orthorhombic TaW3Se8 [Imm2]; r²SCAN+D3(BJ); formation energy -0.68 eV per atom